formula; symmetry; system; method; result
TaS₂; R3̄m; -2.4% (0001) biaxial strain; rVV10; lowest zone-center optical phonon frequency (negative if imaginary) 215.9 cm^-1
ordered Mg₀.₅Cd₀.₂₅Zn₀.₂₅Se; Amm2; -; r²SCAN; "lowest zone-center optical phonon frequency (negative if imaginary) 39.91 cm^-1; lattice thermal conductivity at 300 K, averaged over x, y and z 7.376 W/(m·K); average κL at 300 K (isotopically pure) 7.689 W/(m·K)"
AuPtY₂; P4/mmm; -; GGA-PBEsol; "lowest zone-center optical phonon frequency (negative if imaginary) 59.91 cm^-1; phonon contribution to the basal-plane electrical resistivity at 300 K 24.24 μΩ·cm; phonon-limited electrical resistivity ρc at 300 K 26.13 μΩ·cm; electron-phonon coupling parameter 0.767; electron mean free path (EMFP) at 300 K 3.975 nm"
MgZn4STe4; I-4; -; PBE0-1/3; lowest zone-center optical phonon frequency (negative if imaginary) 65.54 cm^-1
Nb₃Te₄; P6₃/m; -; GGA-PBEsol; lowest zone-center optical phonon frequency (negative if imaginary) 56.21 cm^-1
LaInSeS; Pm; -; GGA-PBEsol; lowest zone-center optical phonon frequency (negative if imaginary) 45.86 cm^-1
ordered Si₀.₅Ge₀.₅; P3m1; under 4.5 GPa pressure; HSE; lowest zone-center optical phonon frequency (negative if imaginary) 60.62 cm^-1
In2Al3As4Sb; R3m; -; GGA-PBEsol; "lowest zone-center optical phonon frequency (negative if imaginary) 32.46 cm^-1; lattice thermal conductivity at 300 K, averaged over x, y and z 14.61 W/(m·K); in-plane (⊥ c) lattice thermal conductivity at 300 K 17.30 W/(m·K); average κL at 300 K (isotopically pure) 14.65 W/(m·K)"
Ni₂YbSi₂; I4/mmm; (100) plane strained biaxially by +1.5%, remaining dimensions unchanged; r²SCAN; lowest zone-center optical phonon frequency (negative if imaginary) 123.0 cm^-1
Ge3In2S6; R3m; -; r2SCAN+rVV10; lowest zone-center optical phonon frequency (negative if imaginary) 28.49 cm^-1
Be3ZnSe4; Amm2; -; GGA-PBEsol; lowest zone-center optical phonon frequency (negative if imaginary) 70.52 cm^-1
KNS₃; R3m; -; r²SCAN; lowest zone-center optical phonon frequency (negative if imaginary) 41.12 cm^-1